First-principles data

| Crystal | Space group | Functional | Remark | Mean electron effective mass [electron masses] |
|---|---|---|---|---|
| Fr₂RbBiH₅F | I4mm, #107 | r2SCAN | - | 0.48 |
| MgCd₂ZnSe₄ | P3m1, #156 | LDA | - | 0.08 |
| RbZnScBr₆ | P312, #149 | r²SCAN+D3(BJ)+SOC | doubtful | 1.39 |
| Al₃P₂As | Imm2, #44 | mBEEF | doubtful | 0.34 |
| KMg₂Cd₂P₃ | R3̄m, #166 | LDA | - | 0.09 |
| Li₂ZnCl₂Br₂ | Cmmm, #65 | PBEsol | - | 0.52 |
| Ag₂InGaTe₄ | I4̄2m, #121 | r²SCAN+D3(BJ)-ATM | doubtful: the gap is so narrow that the bands may be inverted | 0.04 |
| Al₄N₃P | Cm, #8 | HSE06 | - | 0.31 |
| LaAlS₂ | Pmn2₁, #31 | mBJ | - | 1.60 |
| BaScAgS2Se | Cmcm | PBEsol | - | 0.91 |
| YBiS2Se | P2/m | rVV10 | - | 0.32 |
| K3Lu3Se4S2 | C2/m | r²SCAN+D3(BJ) | doubtful | 0.55 |